Within TASK, an N vacancy near the interface of SiO$_2$ on Si$_3$N$_4$ (0.3 Å into the amorphous Si3N4 from interface 2, at a site bonded to 3 Si) (remark: one site in one model; the same calculation in HSE06 missed its lab check) is found to have a +1/-1 CTL referenced to the VBM of amorphous Si$_3$N$_4$ of 2.27 eV.